Simulation summary

a single C adatom on Pd(111) was studied in transition-state theory on r2SCAN+rVV10 with PBEsol's prefactor (remark: this method missed its lab check on barriers; the slab's magnetism may be an artefact), where its surface-diffusion hop rate per path, lowest-barrier direction, 25 °C equals 200 s⁻¹, its surface-diffusion hop rate per path, lowest-barrier direction, 100 °C equals 29000 s⁻¹ and its surface-diffusion hop rate per path, lowest-barrier direction, 250 °C equals 9e+06 s⁻¹.